DFT results

According to LDA, a neutral missing germanium atom (VGe) (site 3 of 5) in orthorhombic Sn2Ge5Si (space group Pmm2) (32-atom cell, μ_i = μ_i(pure element)) (remark: doubtful) has an E_form of 2.21 eV.
According to rVV10, neutral sulfur on the platinum site (SPt) (site 2 of 4) in monoclinic Pt4S4Se3Te (space group Pm) (24-atom cell, μ_i = μ_i(pure element)) has an E_form of 1.98 eV.
According to PBEsol, neutral copper on the gold site (CuAu) in orthorhombic AgCu4AuSn2 (space group Amm2) (32-atom cell, μ_i = μ_i(pure element)) has an E_form of 0.21 eV.
At the HSE06 level, a neutral missing nitrogen atom (VN) in tetragonal Sr2NiAuN (space group P4/mmm) (30-atom cell, μ_i = μ_i(pure element)) (remark: doubtful: it includes the strain energy of another functional's geometry) shows an E_form of 2.36 eV.
At the r2SCAN+SOC level, neutral tellurium on the cadmium site (TeCd) in rhombohedral Mg2CdZnTe4 (space group R3m) (32-atom cell, μ_i = μ_i(pure element)) (remark: doubtful: it includes the strain energy of another functional's geometry) shows an E_form of 2.65 eV.
According to MACE-MPA-0 (machine-learned potential), a neutral missing iron atom (VFe) (site 2 of 3) in orthorhombic MnFe5Co6 (space group Immm) (24-atom cell, μ_i = μ_i(pure element)) has an E_form of 2.08 eV.
According to MACE-MPA-0 (machine-learned potential), a neutral Al vacancy (next to 3 Al, 12 Co and 1 Nb) in TaNbCo8Al2 (space group P3m1) (36-atom cell, from the pure elements) has an E_form of 2.53 eV.
According to MACE-MPA-0 (machine-learned potential), neutral titanium on the iridium site (TiIr) (14-fold site) in tetragonal Ti2FeIr2PdAl2 (space group P-4m2) (32-atom cell, μ_i = μ_i(pure element)) has an E_form of 1.87 eV.
According to PET-OMat-S (machine-learned potential), a neutral carbon interstitial (C_{i}) in orthorhombic Au6InSn3 (space group Cmc2_1) (40-atom cell, μ_i = μ_i(pure element)) has an E_form of 3.41 eV.
According to r2SCAN+rVV10, a neutral missing selenium atom (VSe) in trigonal MgZn5S5Se (space group P3m1) (48-atom cell, μ_i = μ_i(pure element)) has an E_form of 3.83 eV.
According to LDA, a neutral nitrogen interstitial (N_{i}) in tetragonal Mg2FeO4 (space group I4_1/amd) (28-atom cell, μ_i = μ_i(pure element)) (remark: doubtful: it includes the strain energy of another functional's geometry) has an E_form of 1.57 eV.
At the HSE06 level, a neutral missing palladium atom (VPd) in rhombohedral Ba8Pd3P (space group R-3m) (24-atom cell, μ_i = μ_i(pure element)) (remark: doubtful: it includes the strain energy of another functional's geometry) shows an E_form of 1.45 eV.